DFT results

When a Lu$_2$OSn(001) slab in Cmcm, no. 63 is calculated with r²SCAN, the work function Φ is 3.7 eV. We ran r²SCAN on Ir$_3$Sc$_5$ in P4/ncc, no. 130 and found that its formation energy is -0.9 eV/atom. When a neutral Ni vacancy in Li3NiFeSc3O8 in C2 (Ni-rich) is calculated with r2SCAN+U, the defect formation enthalpy ΔH$_f$ is 0.5 eV. When La$_5$Si$_3$ in P6$_3$/mcm, no. 193 is calculated with r²SCAN, the calculated density is 5.36 g/cm^3, the E$_{compound}$ − E$_{competing}$ phases is 31 meV/atom, the atomization energy per atom is 4.85 eV/atom and the density of states at the Fermi level is 0.69 per eV per atom. Experimentally, La5Si3 (I4/mcm) has a density of 5.828 g/cm³ (X-ray). We ran r²SCAN on N$_4$Sc$_2$Zr$_3$ in R-3m, no. 166 and found that its calculated density is 5.79 g/cm^3, its atomization energy per atom is 6.72 eV/atom and its density of states at the Fermi level is 0.337 per eV per atom. We ran r²SCAN on Cd$_5$O$_6$Zn in C2/m, no. 12 and found that its ε$_{elec}$ from r2SCAN is 5.73. We ran r2SCAN+rVV10 on an Ir$_{11}$La$_4$(0001) slab in P-3m1, no. 164 and found that its E$_{surf}$ is 1.9 J m⁻². When Ca$_2$F$_6$Pb in P-6, no. 174 is calculated with HSE, the calculated energy band gap is 5.1 eV. We ran r²SCAN on YCrWO6 in Pna21 and found that its V/N is 11 Å³/atom. We ran r²SCAN on an Ir$_4$MgNiZn$_2$(001) slab in Pmm2, no. 25 and found that its E$_{surf}$ is 1.7 J m⁻². When an AlCuLi(103) slab in Imma, no. 74 is calculated with r²SCAN, the work function Φ is 4.0 eV. When a Ni atom occupying a Cu lattice site (NiCu) in CuLi$_5$S$_3$ in C2/c, no. 15 is calculated with r2SCAN, against HSE06's band edges, the E$_C$ − E$_D$ is 2.37 eV, the acceptor ionization energy is 2.51 eV, the depth ΔE of the deepest defect level from the closer of E$_c$ and E$_v$ is 1.09 eV, the acceptor-related emission peak energy is 1.96 eV and the classical carrier capture barrier ΔE$_b$ is 2.35 eV.